First-principles data

RPBE//r2SCAN+rVV10 gives the reaction H(g) + CH3* → CH4(g) (abstraction by a radical) at a surface Si atom on 3C-SiC(001)-2×1 with H on all other surface sites (neighbouring Si capped by H, 1.52 nm² simulation cell) (remark: r2SCAN+rVV10 missed its lab check on barriers; a higher saddle may lie on the way; the surface has already gained unpaired spins) an activation barrier relative to the adsorbed state of 1.19 eV. r2SCAN on r2SCAN+rVV10 geometries predicts that the reaction Nb-O + H2 → Nb-H + H-O of one molecule with one Nb-O bond in amorphous Nb2O5 network (for one 3.99 Å Nb–O bond chosen for its low-energy transition state, attacked Nb coordinated by 6 O, leaving O by 2 Nb, Nb–O–Nb angles 55° and 167° to that bond) (remark: barely checked against measurements; a learned potential made the glass; other bonds change too; probably about 0.2 eV too low, to judge by coupled cluster on molecules; the search is unsure in glasses with a metal; reducing the cations instead may be far more favourable; the attacked bond doesn't fully break) has a reaction barrier measured from the molecule's most stable state beside the bond of 0.68 eV. HSE06-D3(BJ)//r2SCAN+rVV10 with a CCSD(T) cluster correction predicts that the reaction O-H* + O-GaMe2* → (O)2GaMe* + CH4 (later ligand exchange; following O-H* + GaMe3 → O-GaMe2* + CH4; the grafted Ga is bonded to one O and one OH of the surface) on Si(100)-(2×1) fully terminated by H–Si–Si–OH dimers, all oriented the same way along the row (1.18 nm² supercell) (remark: r2SCAN+rVV10 missed its lab check on barriers) has an activation energy of 1.28 eV and a reverse barrier from the adsorbed products of 1.61 eV. rev-vdW-DF2//r2SCAN+rVV10 predicts that the etch step *RuF3 + *F → RuF4(g) (the Ru is an adatom, and takes F from the terrace) on RuAl(110) with 4.0 F per nm² on its terrace (1.00 nm² cell) (remark: not checked against measurements; its electronic state is in doubt; r2SCAN+rVV10's magnetism here may be an artefact) has an activation barrier of 1.08 eV and a reverse activation energy from an intermediate of 0.14 eV. HSE06-D3(BJ)//r2SCAN+rVV10 predicts that the etch step (*O)3SiF + H2O(g) → (*O)2SiF(OH) + *OH (H2O breaking the Si-O back bond; biaxially strained by +4%) on α-cristobalite SiO2(101) at a single-silanol coverage of 4.9 groups/nm² (1.76 nm² surface cell) (remark: r2SCAN+rVV10 missed its lab check on barriers; a higher saddle may lie on the way; the reference surface relaxed to a lower form) has an activation barrier relative to the adsorbed reactants of 1.65 eV, an energy of the transition state with respect to the infinitely separated reactants of 0.96 eV and a reverse activation energy of 0.82 eV. rev-vdW-DF2//r2SCAN+rVV10 predicts that the reaction InCl3(g) → InCl2* + Cl* (dissociative adsorption) at the two atoms of one dimer (bare Ge and bare Ge) on otherwise H-passivated Ge(001)-2×1 surface (2.56 nm² surface cell) (remark: r2SCAN+rVV10 missed its lab check on barriers; a higher saddle may lie on the way; no saddle was found) has an E_a (relative to the path's starting point) of 0.09 eV. HSE06-D3(BJ)//r2SCAN+rVV10 with a ωB97M-V cluster correction gives the etch step (*N)2(*NH)Si(OH) + HCl(g) → (*N)2(*NH)SiCl + H2O(g) (HCl replacing OH) on β-Si3N4(0001) with NH2 and NH coverages of 6.0 and 6.0 nm⁻² (1.50 nm² surface cell) (remark: r2SCAN+rVV10 missed its lab check on barriers; a higher saddle may lie on the way; a proton is already shared or passed in the adsorbed state) an activation barrier relative to the adsorbed reactants of 2.39 eV. RPBE//r2SCAN+rVV10 gives the reaction AlCH3(g) + H* → AlH(CH3)* (insertion in a surface bond) at a surface Ga atom on GaN (0001) face covered with adsorbed hydrogen (75% H coverage of the top-layer atoms, lateral cell area 1.05 nm²) (remark: not checked against measurements; a higher saddle may lie on the way; a lower path may exist) an activation barrier relative to the adsorbed state of 3.04 eV, an E_TS − E(separated reactants) of 0.85 eV and a reverse activation energy of 2.28 eV.